Simulation summary

| Formula | Space group | Case | Functional | Remark | Phononic thermal conductivity at room temperature with 1 × 10¹⁷ defects per cubic centimeter [W/(m·K)] | 300 K lattice thermal conductivity at a defect density of 1E18 cm-3 [W/(m·K)] | κ_L at room temperature with 1 × 10¹⁹ defects/cm³ [W/(m·K)] | Lattice thermal conductivity κ_L (300 K, 1e20 defects/cm³) [W/(m·K)] |
|---|---|---|---|---|---|---|---|---|
| 3C-SiC | F-43m | Zn on Si's site, neutral, 2 unpaired electrons | HSE06 (partly with r2SCAN force constants) + T-matrix and Boltzmann transport | the same calculation in r2SCAN missed its lab check; leaves out scattering by the defect's spin or reorientation; may not be converged in the phonon mesh; rough, as its spin state depends on the k-points | 536 | 502 | 382 | 196 |